Computed values

crystal, case, functional, remark, quadrupole coupling C_Q of ¹⁷O [MHz], field-gradient asymmetry η
amorphous InGaZnO4, "O atom (neighbours Zn at 1.96 Å (which has 4 O), Ga at 2.03 Å (5 O), In at 2.13 Å (5 O), In at 2.29 Å (6 O); 2.71 Å from the defect) at an O vacancy (charge +2; the missing O was bonded to 1 In, 1 Ga and 2 Zn; nearest metals Zn at 2.2 Å, Zn at 2.4 Å, In at 2.4 Å, Ga at 3.0 Å and In at 3.6 Å)", HSE06 on r2SCAN geometries, "such values missed their lab check; a learned potential made the glass; includes a lasting rearrangement of the glass; the sign means little, as η is near 1", 2.00, 0.95